We ran r2SCAN+rVV10 on hexagonal BaGeAs (P$\bar{6}$m2) and found that its elastic constant (C11) is 66.8 GPa, its elastic constant (C12) is 55.4 GPa, its elastic constant (C13) is 25.0 GPa, its elastic constant (C33) is 74.8 GPa and its elastic constant (C44) is 27.9 GPa. When tetragonal Zr$_{5}$Rh$_{4}$Pd (P4/mmm) is calculated with r2SCAN, the bulk modulus is 169 GPa.